Crystal, Case, Method, Remark, Quadrupole coupling C_Q of ¹⁷O [MHz]
low-density amorphous InGaZnO4 (5.24 g/cm³), "O atom (bonded to 1 In and 2 Ga at 1.84 to 2.11 Å) (the lower in coupling of 2 such), quenched sample no. 1, free of defects", HSE06 on r²SCAN geometries, such values missed their lab check; a learned potential made the glass, -5.14